DFT results

zero-bias junction of w-Al0.67Sc0.33N(0001) with Ru-terminated RuAl(001) on both sides, 8 cation planes thick, ordered alloy with zigzag chains of the rarer cation, CsCl-type RuAl strained to fit the film, abrupt single-domain model, polarized from bottom to top, with one N moved from the film's outermost layer into the electrode at the top interface, one per 83 Å², neutral cell
functional: r2SCAN+rVV10
remark: not checked against measurements; the electrode is strained by up to 5.5%
distance between the vacant site and its nearest Sc neighbour in the relaxed structure: 2.00 angstrom
distance between the vacant site and its nearest Ru neighbour in the relaxed structure: 2.30 angstrom
distance between the vacant site and its nearest N neighbour in the relaxed structure: 2.88 angstrom
distance between the vacant site and its nearest Al neighbour in the relaxed structure: 1.83 angstrom
equilibrium distance from the moved N to the nearest Ru: 2.05 angstrom
equilibrium distance from the moved N to the nearest Al: 1.86 angstrom

wurtzite Al0.67Sc0.33N(0001) film sandwiched between two Al(111) electrodes under short-circuit boundary conditions, 8 cation planes thick, ordered alloy with zigzag chains of the rarer cation, fcc Al strained to fit the film, abrupt single-domain model, polarized from bottom to top, with one N moved from the film's outermost layer into the electrode at the bottom interface, one per 55 Å², neutral cell
functional: r2SCAN+rVV10
remark: not checked against measurements; an electrode reconstructed
distance between the vacant site and its nearest Sc neighbour in the relaxed structure: 2.17 angstrom
distance between the vacant site and its nearest N neighbour in the relaxed structure: 2.98 angstrom
distance between the vacant site and its nearest Al neighbour in the relaxed structure: 1.77 angstrom
distance from the moved N to the nearest N (after relaxation): 2.93 Å
equilibrium distance from the moved N to the nearest Al: 1.87 angstrom